Calculated properties

- gaseous TiCl3(Me-amd), name: trichloro(N,N'-dimethylacetamidinato)titanium: binary-encounter-Bethe (BEB) theory on Hartree-Fock orbitals with an ωB97M-V threshold (remark: not checked against measurements) total cross section for ionization by electron impact at 70 eV 25.1 Å², total cross section for ionization by electron impact at 100 eV 24.6 Å², total cross section for ionization by electron impact at 200 eV 19.7 Å², total cross section for ionization by electron impact at 500 eV 11.6 Å², total cross section for ionization by electron impact at 1000 eV 7.03 Å²